Computed values

* ilmenite-type ZnSnO3 (R-3): MS2 (remark: doubtful: it includes the strain energy of another functional's geometry) energy of formation -1.57 eV per atom
* cubic KRbLiHgF<sub>6</sub> (F-43m): SevenNet-0 (machine-learned potential) bulk modulus 35 GPa
* tetragonal Mg<sub>4</sub>AgGa<sub>5</sub>(110) (P4/mmm), 4.2 Å thick layer: HSE06 calculated band gap 0.00 eV
* K2N2F (P-1), P substituting for N, 1 in 14: PBEsol density of states within about 0.4 eV of the Fermi level 0.363 states/eV per atom
* monoclinic AuAsTe(100) (C2/m), 11.5 Å thick layer: PET-OMat-S (machine-learned potential) surface energy 0.38 J/m²
* tetragonal Mo<sub>3</sub>P (I-42m): r²SCAN+rVV10 density of states within about 0.4 eV of the Fermi level 0.662 states/eV per atom
* tetragonal Sr<sub>8</sub>Ag (I4/mmm): r²SCAN+SOC calculated band gap 0.00 eV
* tetragonal Ba<sub>4</sub>SnP (P4/mmm): PBEsol bulk modulus 26 GPa